Simulation summary

We ran PET-OMat-S (machine-learned potential) on TiAl<sub>3</sub> in No. 12 and found that its V/N is 17 Å³/atom. We ran LDA+U on Na<sub>2</sub>MnCl<sub>4</sub> in No. 55 and found that its magnetic moment is 0.7 μ_B/atom. When InGaTe2 in I4/mcm (+2.4% biaxial strain in the (001) plane) is calculated with GGA-PBE, the E<sub>strain</sub> is 4.244 meV/atom and the average in-plane stress (tensile positive) is 0.816 GPa. We ran LDA on Ge<sub>4</sub>N<sub>4</sub>OS in No. 8 (+1% uniaxial deformation along [010]) and found that its a-axis length is 5.689 Å, its cell length b is 9.940 Å, its unit cell dimension c is 5.067 Å, its volumetric mass density is 4.574 g cm⁻³, its mean nearest-neighbour distance is 1.838 Å and its shortest O–X distance (X in the first shell) is 1.761 Å. When In<sub>2</sub>GaAlO<sub>6</sub> in No. 187 (-4.5% biaxial strain parallel to (0001)) is calculated with GGA-PBE, the a-axis length is 3.179 Å, the unit cell dimension c is 12.59 Å, the volumetric mass density is 6.364 g cm⁻³, the mean nearest-neighbour distance is 1.962 Å, the shortest O–X distance (X in the first shell) is 1.835 Å and the maximum distance from O to its first-shell neighbors is 2.174 Å. When ScGeSe2I in I-4m2 (-2.4% biaxial strain in the (001) plane, other dimensions held) is calculated with SevenNet-l3i5 (machine-learned potential), the E<sub>strain</sub> is 8.552 meV/atom and the average in-plane stress (tensile positive) is -1.896 GPa. We ran LDA on SnPbO3 in Amm2 (-2.4% biaxial strain in the (001) plane) and found that its hole effective mass (harmonic mean over directions) is 0.716 m0 and its average in-plane stress (tensile positive) is -7.870 GPa. When Hf<sub>2</sub>NbCN<sub>2</sub> in No. 44 is calculated with GGA-PBEsol, the volumetric mass density is 11.98 g cm⁻³, the mean nearest-neighbour distance is 2.220 Å, the a-axis length is 3.175 Å, the cell length b is 4.483 Å, the unit cell dimension c is 9.542 Å and the Hf-site bond length averaged over the 6 nearest neighbours is 2.241 Å. We ran SevenNet-0 (machine-learned potential) on CoPt3Al6 in P3m1 and found that its V/N is 16 Å³/atom. When δ-MoN in P63mc (+2.25% uniaxial strain along [0001], other dimensions held) is calculated with PET-MAD-S 1.6 (machine-learned potential), the E<sub>strain</sub> is 8.276 meV/atom and the stress along the uniaxial loading direction (positive for tension) is 11.82 GPa. When AuAg in P4/mmm is calculated with GGA-PBEsol, the V/N is 17 Å³/atom. When WSSe in P-3m1 is calculated with GFN1-xTB (tight binding), the bulk modulus B<sub>0</sub> is 59 GPa.